Compound; Symmetry; Case; Method; DOS near E_F (about ±0.2 eV) [states/eV per atom]
LaCu2Zn2; I4/mmm; +3% biaxial strain in the (110) plane; DFT (LDA); 0.617